Computed values

According to HSE06, the Ti<sub>Al</sub>-Ge<sub>Al</sub> complex in w-aluminium nitride (charge -1, spin 1/2, about Cs symmetry, nucleus: Al with 4 N at 1.88 to 1.90 Å, 3.05 Å from the atom with the most spin, mean of 2 alike) has an e²qQ/h of ²⁷Al of 2.34 MHz, an asymmetry parameter of the electric-field-gradient (EFG) tensor of 0.61, a Voronoi spin population of the atom of 0.007 electrons, a site-projected net spin of s character (PAW sphere) of 0.001 electrons and an atomic d spin population ρ<sub>d</sub> (PAW sphere) of 0.002 electrons.
According to r2SCAN on HSE06 geometries, Hg<sub>Al</sub> in alpha-aluminum(III) oxide in #167 (charge +1, spin 1, about C3 symmetry, nucleus: Al with 6 O at 1.82 to 1.97 Å, 2.9 Å from the atom with the most spin, mean of 3 alike) has an e²qQ/h of ²⁷Al of -2.80 MHz and a Voronoi spin population of the atom of -0.004 electrons.